an isolated pair of neutral Cl and Lu atoms, lowest electronic state found, relative to the separate atoms by scalar-relativistic PBE0 (remark: not checked against measurements) → interaction energy (1.3 Å apart) 35.18 eV, interaction energy (1.4 Å apart) 21.97 eV, interaction energy (1.5 Å apart) 12.90 eV, interaction energy (1.6 Å apart) 6.595 eV, interaction energy (1.8 Å apart) -0.815 eV, interaction energy (2 Å apart) -4.154 eV
isolated system of two neutral aluminum atoms, state: lowest found, energy reference: free atoms by scalar-relativistic CCSD(T) (remark: not checked against measurements) → interaction energy (1.4 Å apart) 12.78 eV, interaction energy (1.5 Å apart) 8.905 eV, interaction energy (1.6 Å apart) 5.918 eV, interaction energy (1.8 Å apart) 1.975 eV, interaction energy (2 Å apart) -0.080 eV, interaction energy (2.2 Å apart) -1.003 eV